Computed values

[DFT-PBEsol] (101)-oriented alpha-cristobalite SiO₂ with 4.9 Q3 Si-OH surface sites per nm², band of the antisymmetric deformation of CH3 bonded to C (2 modes per cell) at the reacting site after the step O-SiMe3* + ZnEt2 → O-ZnEt* + SiMe3Et (earlier: SiMe3(NMe2) binds at O-H and loses NMe2 as HNMe2), 1.6 nm² cell (remark: not checked against measurements; the product may have lower forms; rough, from few k-points): infrared intensity (per cell, summed over both in-plane directions) = 5.8 km/mol